Computed values

Compound; Space group; Method; Cell volume per atom [Å3/atom]
LaB3C3; Pmma; r²SCAN; 11.8